Computed values

With r²SCAN+SOC, we obtain for neutral H at an interstitial site in CaYIr₄ in F4̄3m (24-atom cell) a density of states within about 0.4 eV of the Fermi level of 0.731 states/eV per atom.
Calculations on ScNi₃Ga₂ in P6₃/mmc with r²SCAN+rVV10 yield a density of states within about 0.4 eV of the Fermi level of 0.461 states/eV per atom.
With LDA, we obtain for a neutral Co vacancy in Co₃Cu₃S₈ in R3̄m (28-atom cell) a density of states within about 0.4 eV of the Fermi level of 0.588 states/eV per atom.
With LDA, we obtain for Pb₆S₅ in C2/m a density of states within about 0.4 eV of the Fermi level of 0.213 states/eV per atom.
With PBEsol, we obtain for substitutional Cu on the Pd site in SrPdGe₃ in I4mm (1 in 5) a density of states within about 0.4 eV of the Fermi level of 0.314 states/eV per atom.
With r2SCAN, we obtain for In substituting for Sn in U2Ir2Sn in P4/mbm (16.7% In) a density of states within about 0.4 eV of the Fermi level of 1.268 states/eV per atom, a spin polarisation near the Fermi level of 49.45 %, a net spin moment of the cell of 20.51 μB and a largest spin moment on one atom of 1.783 μB.
With PBEsol, we obtain for substitutional Si on the C site (next to 6 Nb) in Nb₃WAl₂C₂ in P3m1 (1 in 8) a density of states within about 0.4 eV of the Fermi level of 0.398 states/eV per atom.
With optB86b-vdW, we obtain for Zr₃Hf₂TiGe₂P in Amm2 a density of states within about 0.4 eV of the Fermi level of 0.451 states/eV per atom.
With optPBE-vdW, we obtain for La₂Pt₃Zn₂ in P2₁/m a density of states within about 0.4 eV of the Fermi level of 0.518 states/eV per atom.
With r2SCAN, we obtain for TaNb₂Ge₂ in P4/mbm a density of states within about 0.4 eV of the Fermi level of 0.505 states/eV per atom.
With HSE12s, we obtain for substitutional Bi on the Si site (site 2 of 5) in Si₄C in Imm2 (1 in 40) a density of states within about 0.4 eV of the Fermi level of 0.084 states/eV per atom.
Calculations on substitutional Al on the Zn site in Y₆RhZn in C2/m (1 in 4) with PBEsol yield a density of states within about 0.4 eV of the Fermi level of 1.231 states/eV per atom.
With MN15-L, we obtain for ZrTi₄NbN₆ in P2/m a density of states within about 0.4 eV of the Fermi level of 0.412 states/eV per atom.
Calculations on a neutral N vacancy (site 3 of 4) in TaNb₄CN₄ in I4mm (50-atom cell) with r²SCAN+SOC (remark: doubtful: the average over energy may be far from the value at the Fermi level itself, and can even change the other way) yield a density of states within about 0.4 eV of the Fermi level of 0.348 states/eV per atom.
With optB86b-vdW, we obtain for substitutional Ta on the Ti site in ZrTiMoCu in F4̄3m (1 in 8) a density of states within about 0.4 eV of the Fermi level of 0.795 states/eV per atom.
Calculations on a neutral Ti vacancy in TiIrSi in P31m (27-atom cell) with BEEF-vdW (remark: doubtful: the average over energy may be far from the value at the Fermi level itself, and can even change the other way) yield a density of states within about 0.4 eV of the Fermi level of 0.601 states/eV per atom.
With PBEsol, we obtain for Pb substituting for As in MnPd5As in P4/mmm (1 in 4) a density of states within about 0.4 eV of the Fermi level of 0.394 states/eV per atom, a spin polarisation near the Fermi level of 32.36 %, a net spin moment of the cell of 17.1 μB and a largest spin moment on one atom of 3.969 μB.
Calculations on substitutional Ni on the Co site in UCoGa₅ in P4/mmm (1 in 4) with TM yield a density of states within about 0.4 eV of the Fermi level of 0.969 states/eV per atom.
With PBEsol, we obtain for Y₂PtNi₃Si₄ in P4̄m2 a density of states within about 0.4 eV of the Fermi level of 0.465 states/eV per atom.
With HSE06, we obtain for the neutral Si self-interstitial in Sc₂FeSiSn in C2/m (30-atom cell) a density of states within about 0.4 eV of the Fermi level of 0.401 states/eV per atom.
With v2-sregTM, we obtain for substitutional Pd on the Pt site in Ru₄Pt in P6₃/mmc (12.5% Pd) a density of states within about 0.4 eV of the Fermi level of 0.954 states/eV per atom.
Calculations on Y substituting for Sn in alpha-Sn in Fd-3m (1 in 32) with r2SCAN (remark: doubtful) yield a density of states within about 0.4 eV of the Fermi level of 0.214 states/eV per atom.
Calculations on substitutional Sn on the As site in In₇As₂Sb₅ in C2/m (1 in 6) with r²SCAN+SOC yield a density of states within about 0.4 eV of the Fermi level of 0.507 states/eV per atom.
Calculations on substitutional Br on the Se site (site 4 of 4) in TaW₃Se₈ in Imm2 (1 in 16) with vdW-DF2 yield a density of states within about 0.4 eV of the Fermi level of 0.205 states/eV per atom.